Computed values

formula; space group; case; experiment; method; result
La2Co2Sn; R-3m; -; -; r2SCAN; "mass per unit volume 5.902 g/cm^3; average nearest-neighbour interatomic distance 2.648 Å; cell length a 4.341 Å; c-axis lattice parameter 26.61 Å; average nearest-neighbor distance at the 6-coordinate Sn site 2.577 Å"
Cr3Si-type Nb3Si; -; -1.5% biaxial strain in the (001) plane; unstrained Nb3Si (hexagonal): density 7.8 g/cm³; r2SCAN; "mass per unit volume 7.819 g/cm^3; average nearest-neighbour interatomic distance 2.575 Å; shortest bond length from Nb to its first coordination sphere 2.448 Å; distance from niobium to the furthest atom in its first coordination sphere 3.162 Å; relative change in the (001) interplanar spacing 1.546 %"